| compound | space group | case | theory | remark | result |
|---|---|---|---|---|---|
| Pd5PtAl2 | I4/mmm | - | WC | - | D(E) averaged from about 0.4 eV below to about 0.4 eV above E_F 0.716 states/eV per atom |
| HfW2TiSi4 | Pm | - | GGA-PBEsol | - | D(E) averaged from about 0.4 eV below to about 0.4 eV above E_F 0.450 states/eV per atom |
| MgLaSn | P31m | neutral La vacancy defect (v_La), 27-atom simulation cell, with respect to the elemental phases | optB88-vdW | doubtful: it includes the strain energy of another functional's geometry | formation energy E_f 1.76 eV |
| hafnium tritelluride | P21/m | - | HSE06+D3(BJ) | - | heat of formation -0.78 eV per atom |
| Sr2Si2S3O3 | Fmmm | - | r²SCAN | - | D_calc 4.217 g/cm3; average distance from each atom to its closest neighbor 2.195 Å; lattice constant a 7.105 Å; b lattice parameter 8.771 Å; c-axis length 9.495 Å; average distance from O to its 2 nearest neighbors 1.852 Å |
| AgH3NBr | P21/m | Hg substituting for Ag, 1 in 8 | HSE | - | substitution energy 1.07 eV |
| Sc2Pd3Al (10-10) | P-3m1 | slab thickness = 3.9 Å | HSEsol | - | WF 3.71 eV |
| CaLa2P | R-3m | (11-20) surface, 8.0 Å film | HISS+SOC | - | D(E) averaged from about 0.2 eV below to about 0.2 eV above E_F 0.838 states/eV per atom |
| Sc2FeZnC | C2/m | - | GGA-PBEsol | - | average volume per atom 14.6 Å3/atom |
| L21 FeCo2Ge | - | substitutional Ga impurity at the Fe site (Ga_Fe), 1 out of 8 | r²SCAN | - | substitution energy 0.49 eV |
| Pd3Au12In | P4/mmm | substitutional Zn impurity at the Pd site (Zn_Pd) (site 1 of 2), 1 out of 6 | HSE | - | substitution energy -0.14 eV |
| LaCuAlSi2 | I-4m2 | neutral Al vacancy, 25-atom cell | r²SCAN | - | D(E) averaged from about 0.4 eV below to about 0.4 eV above E_F 0.412 states/eV per atom |